| formula | symmetry | case | method | remark | Seebeck coefficient at 600 K (doping 1e+18 per cm³) [μV/K] | Seebeck coefficient at 600 K (doping 1e+19 per cm³) [μV/K] | Seebeck coefficient at 600 K (doping 1e+20 per cm³) [μV/K] |
|---|---|---|---|---|---|---|---|
| AgIn5Se4S4 | P-42m | electrons | r2SCAN+SOC | The undoped crystal's own electrons and holes change the coefficient by 10 μV/K or more up to 10¹⁸ per cm³ at 900 K, and the second set's often at heavier doping and lower temperature too. Those values hang on the gap, and on giving electrons and holes the same relaxation time. r2SCAN usually makes a gap too narrow. HSE06 gives these bands a gap of 1.21 eV | -357 | -176 | -58 |
| BaMgO2 | P4/nmm | electrons | HSE06+SOC | - | -506 | -311 | -135 |